First-principles data

| crystal | space group | case | functional | remark | average nearest-neighbor outward relaxation at the defect site [angstrom] | greatest distance moved by any host atom [angstrom] |
|---|---|---|---|---|---|---|
| orthorhombic SnZnMgO$_4$ | Imma, No. 74 | neutral Mg on the Sn site, 28-atom supercell | r2SCAN | - | 0.027 | 0.101 |
| tetragonal PdRh$_2$Sb | I4/mmm, No. 139 | neutral Sb vacancy defect, 32-atom supercell | r2SCAN | - | -0.094 | 0.195 |
| HfWZn4 | F-43m | neutral W-on-Hf antisite, 24-atom cell | r2SCAN | - | -0.040 | 0.119 |
| trigonal CaMg$_2$PBi | P3m1, No. 156 | neutral Bi on the P site, 45-atom supercell | r2SCAN | - | 0.166 | 0.172 |
| TiMoGe4 | C2/m | neutral Ge vacancy (next to 5 Ge, 3 Mo and 2 Ti), 36-atom cell | r2SCAN | - | -0.047 | 0.282 |
| tetragonal InAu$_4$Sr$_2$Si$_3$ | P$\bar{4}$m2, No. 115 | neutral Si vacancy defect (4-fold site), 30-atom supercell | r2SCAN | - | 0.230 | 0.260 |
| tetragonal Pd$_6$Y$_2$B | P4/mmm, No. 123 | neutral Pd vacancy defect (13-fold site), 36-atom supercell | r2SCAN | - | -0.175 | 0.175 |
| cubic AgPd$_7$ | Fm$\bar{3}$m, No. 225 | neutral Ag on the Pd site (next to 12 Pd), 32-atom supercell | r2SCAN | - | 0.014 | 0.014 |
| Au4GeBi2 | P21/m | neutral Bi vacancy (next to 6 Au and 1 Ge), 28-atom cell | PBEsol | - | -0.037 | 0.309 |
| monoclinic Al$_2$PAs | C2, No. 5 | neutral As on the Al site (next to 1 As and 3 P), 36-atom supercell | r2SCAN | - | 0.132 | 0.154 |
| CuCoNiO4 | Imma | neutral Ni-on-Co antisite, 28-atom cell | r2SCAN | - | 0.018 | 0.024 |
| rhombohedral SnSi$_4$Ge$_5$ | R3m, No. 160 | neutral Ge vacancy defect (site 2 of 5), 30-atom supercell | r2SCAN | - | -0.621 | 2.167 |
| Ba2CdTeO6 | Fm-3m | neutral Cd-on-Ba antisite, 30-atom cell | r2SCAN | doubtful: the cell's symmetry or starting geometry may have kept it from a lower structure | -0.039 | 0.062 |
| HgZn3S4 | R3m | neutral Zn-on-Hg antisite (site 1 of 2), 48-atom cell | HSE06 | - | -0.168 | 0.238 |
| rhombohedral SnIn$_5$ | R32, No. 155 | neutral In vacancy defect (next to 10 In and 2 Sn), 24-atom supercell | PBEsol | - | -0.067 | 0.112 |
| Cs2N3Br | P4/mbm | neutral Br vacancy, 24-atom cell | r2SCAN | - | 0.008 | 0.018 |